Computed values

monoclinic gallium(III) oxide, silicon atom occupying a gallium lattice site adjacent to a zinc atom occupying a gallium lattice site (Si_Ga–Zn_Ga), charge +1, spin 1/2, on the Ga site with 4 O at a mean 1.84 Å and the Ga site with 4 O at a mean 1.84 Å, about C1 symmetry, nucleus: Ga with 6 O at 1.93 to 2.07 Å, 2.03 Å from the atom with the most spin
functional: PBEsol on HSE06 geometries
remark: the isotropic part lacks core polarization
gallium-69 contact hyperfine constant: -42.9 MHz
⁶⁹Ga anisotropic hyperfine parameter b (A∥ = a + 2b): -0.28 MHz

hydroxylated monoclinic HfO2(-111), with 2.3 terminal OH and 2.3 bridging OH per nm², reaction O-H* + GeI4 → O-GeI3* + HI (first ligand exchange), 1.31 nm² cell
functional: rev-vdW-DF2//r²SCAN+rVV10
remark: not checked against measurements
adsorption energy prior to reaction (negative values indicate binding): -0.92 eV
reaction energy from separated reactants to separated products: -0.19 eV
final-state energy with the by-product desorbed, referenced to the isolated reactants (best site found): -0.44 eV
relative energy of the adsorbed product state before desorption (separated reactants = 0): -0.78 eV
desorption energy E_des of the gaseous product: 0.59 eV

(110) face of bare molybdenum, ordered monolayer of the sulfonic acid C10H5F17O3S (R-SO3H → RSO3* + ½ H2, R = 1H,1H,2H,2H-perfluorodecyl), 2.86 molecules per nm², 1 per cell
functional: optB88-vdW on rev-vdW-DF2 geometries
remark: this kind of calculation missed its lab check; such changes were mostly too negative; noisy by about 0.05 eV
coating-induced work function change: -1.55 eV

α-cristobalite SiO₂(101) surface with 4.9 single silanol groups per nm², band of the Mo-O stretch of O bonded to Mo and Si (mixed with the Si-O stretch of O bonded to Mo and Si; one mode per cell) at the reacting site before the step O-MoCl4* + N2H4 → O-MoCl3(NHNH2)* + HCl (earlier: MoCl5 binds at O-H and loses Cl as HCl), 1.6 nm² cell
functional: GGA-PBEsol
d_avg of the bonds involved in the stretching mode: 1.792 Å

neutral In–O bond hydrolysis in InCl₂(H₂O)–OIn(OH)₂(H₂O) (In₂O₃ cluster model) in water, 3 further explicit waters, in pure water, hydrolysis
functional: ωB97M-V/C-PCM//B3LYP-D4
remark: this method missed its lab check; includes the metal's uptake of water; the metal may hold too few waters; forms with a further bridge, which can be much lower, were left out
Gibbs free energy of the reactant complex relative to the separated reactants at 25 °C: -81.8 kJ mol⁻¹
free energy change from the separate reactants to the In-O bond-breaking transition state at 25 °C: -45.0 kJ mol⁻¹
ΔG of the product complex vs. separated reactants (25 °C): -58.9 kJ mol⁻¹

reaction HCl* + O* → OH* + Cl* on Al-terminated θ-CuAl2(001) precovered with 13.7 O per nm², 1.46 nm² cell
functional: r²SCAN+rVV10//rev-vdW-DF2
remark: the same calculation in rev-vdW-DF2 missed its lab check on clean surfaces' barriers; the surface itself rearranges; the layer rearranges into a lower form than its reference; the layer has a lower arrangement that the search missed; the saddle has no imaginary mode on a rigid slab; the layer rearranges into a higher form than its reference, and a lower one may exist; may include a further rebuilding of the surface
reverse activation barrier from the separately adsorbed products: 2.18 eV

substitutional lithium on an tungsten site in a-Ni₅₅W₄₅, mean over sites
functional: RPBE on r²SCAN geometries
remark: not checked against measurements; a learned potential made the glass; only 1 site gave a value; sites were chosen for an easy hop of the host's atom
vacancy binding energy, Eb, with a neighbouring W vacancy (positive if attractive): 0.11 eV
hopping barrier to a neighbouring vacant W site: 0.19 eV

Al(CH3CH(CH2)CH3)3 adsorbed on Al-terminated RuAl(100) precovered with 1.9 tmm per nm², 1.61 nm² cell, tmm: trimethylenemethane
functional: rev-vdW-DF2
remark: this method missed its lab check on clean surfaces; it binds differently on the clean surface
weakening of adsorption relative to the clean surface (positive if weaker): 0.76 eV

In solute at the Σ9 (111)/(1̄1̄5)[11̄0] asymmetric tilt GB in fcc Cu, one solute atom per 1.00 nm²
functional: RPBE
remark: the same calculation in r2SCAN missed its lab check
segregation energy at the most stable site, relative to a substitutional site in bulk Cu (negative = favorable segregation): -0.55 eV

orthorhombic TiSi₂ (titanium disilicide) (Cmcm), vacancy-mediated cobalt diffusion, on Ti's site, paired with a vacancy of Ti, axes a < c < b
functional: optB86b-vdW on r²SCAN geometries
remark: not checked against measurements
binding energy of the solute–vacancy pair (positive values mean binding): 0.14 eV

reaction of adsorbed MoCl₅ with adsorbed SiCl₃ to adsorbed MoCl₄ and adsorbed SiCl₄ on Si-terminated hexagonal MoSi₂(101̄1)
functional: r²SCAN+rVV10//rev-vdW-DF2
remark: this method puts whole depositions too far uphill; the surface itself rearranges
ΔEr (each adsorbed species calculated separately): 0.34 eV

hexagonal VN (vanadium mononitride) (P6̄m2), Tiᵢ migration
functional: PBEsol on r²SCAN geometries
remark: not checked against measurements; a lower path may be missing
barrier to migration parallel to the (001) plane: 1.14 eV
solution energy at the highest saddle point, relative to bulk Ti: 10.14 eV
activation energy for migration as a true interstitial, with no stop on a host atom's site: 1.14 eV

an uncharged 180° domain wall in an SnS-type monolayer of GeSe, at +2% strain along the armchair axis with the other axis held, started on a row with an upper metal, two walls per 10 cells
functional: DFT-LDA
remark: not checked against measurements; the wall may be at a saddle, and functionals differ widely
domain wall formation energy (< 0 when stripe domains are lower in energy): 45.70 meV/Å
wDW from the steepest inter-row gradient: 9.5 Å
maximum polar displacement between domain walls normalized to the single-domain value: 0.93

In-Ga-Zn oxide (amorphous, 3:1:1 metal atomic ratio), O atom (neighbours Zn at 1.91 Å (which has 4 O), In at 2.04 Å (4 O), In at 2.11 Å (5 O); 2.33 Å from the defect) at an O vacancy (charge 0; the missing O was bonded to 2 In and 2 Zn; nearest metals Zn at 1.5 Å, In at 1.9 Å, In at 2.3 Å, Zn at 2.3 Å and Zn at 3.5 Å)
functional: r2SCAN meta-GGA
remark: not checked against measurements; a learned potential made the glass; it may ionize in a larger cell; with the core hole its sign may differ
initial-state O 1s core-level binding energy shift relative to the O average in the defect-free film: 0.35 eV
initial-state O 1s core-level binding energy shift relative to the same atom in the defect-free structure: 0.43 eV

rutile SnO2 (P42/mnm), Ga on Sn's site next to Zn on Sn's site, charge -2, spin 1/2, about Cs symmetry, nucleus: Sn with 6 O at 1.99 to 2.14 Å, 2.14 Å from the atom with the most spin
functional: PBEsol on HSE06 geometries
remark: the isotropic part lacks core polarization
isotropic component of the tin-119 hyperfine tensor: 208 MHz
anisotropic part (A∥ − a)/2 of the ¹¹⁹Sn hyperfine interaction: 5.97 MHz

clean GaP (110), reaction Te (adatom) + P (top layer) → Te (top layer) + P (adatom) (an adatom's exchange into the top layer), 1.25 nm² cell
functional: ωB97M-V//r²SCAN+rVV10
remark: not checked against measurements
forward reaction barrier, Ea,fwd: 1.20 eV
reverse activation barrier Ea(rev): 0.51 eV

interstitial H in amorphous In-W oxide (In:W = 14:1), 156-atom sample no. 4
functional: HSE06 (relaxed in HSE06)
remark: a learned potential made the glass; the activation energy is too high, to judge by measurements on In-Ga-Zn oxides
long-range migration barrier from the lowest-energy site, charge state +1: 1.17 eV

metathesis reaction RhHCl₂ + BH₃ → RhH₂Cl + BH₂Cl in the gas phase
functional: PW6B95-D3(BJ)//ωB97X-D3(BJ)
remark: not checked against measurements
enthalpy of reaction at 298 K: -68.7 kJ mol⁻¹

interstitial H near the β-Ga₂O₃(010)/a-SiO₂ interface, 2.1 Å into the β-Ga2O3 from interface 2, bonded to 1 O at charge +1, bonded to 1 O at charge -1, Fermi level at the VBM of β-Ga2O3, against H2 molecules
functional: HSE06 hybrid DFT
remark: one site in one model; not checked against measurements
formation energy for a defect charge of +1: -4.22 eV

(CH3)3CNH2 adsorbed on Ru(0001) precovered with 3.1 Me-amd per nm², 1.59 nm² cell, Me-amd: N,N'-dimethylacetamidinate
functional: rev-vdW-DF2
net adsorbate charge (Bader partitioning of the electron density): 0.01 e
Δφ on adsorption: -0.07 eV
maximum harmonic vibrational wavenumber of the adsorbate: 3417 1/cm

monoclinic InGaZnO₄ (IGZO) (P2/m), silicon atom occupying a gallium lattice site adjacent to an indium vacancy (Si_Ga–V_In), with its cations ordered, on the In site with 6 O neighbours at a mean 2.19 Å, net spin 2 μB at charge +2 and 1 μB at charge +1
functional: r2SCAN meta-GGA
remark: the same atoms are lower as another defect
ΔQ (+2/+1): 5.70 amu^½ Å
maximum atomic displacement between charge states +2 and +1: 1.04 Å

GaAs (F-43m), Ge on As's site at the As core of the 30° Shockley partial, Burgers vector 1/6⟨112⟩, line along ⟨110⟩, glide plane (111), core structure: glide set, with its core atoms paired along the line, one defect per 16.0 Å of line
functional: r2SCAN meta-GGA
shortest interatomic distance from Ge in the bulk crystal (charge state -1): 2.40 Å
Löwdin partial charge of Ge in the bulk for the -1 charge state: -0.16 e

bare monoclinic ZrO₂(1̄11) slab, etch step SF4(g) → F (on 1 Zr) + SF3 (on 1 O and 2 Zr) (SF4 breaking its S-F bond), 1.33 nm² cell
functional: RPBE//r²SCAN+rVV10
remark: not checked against measurements
pre-reaction adsorption energy (negative = favorable): 0.12 eV
reaction energy ΔEr (product relative to isolated reactants): -1.57 eV

reaction HfI₄(g) + SiH₂Cl₂(g) → Hf(SiHCl₂)I₃(g) + HI(g)
functional: ωB97X-D3(BJ)
r_H–I (new bond in product 2): 1.61 Å
Mayer bond order of the new H-I bond in the second product: 0.99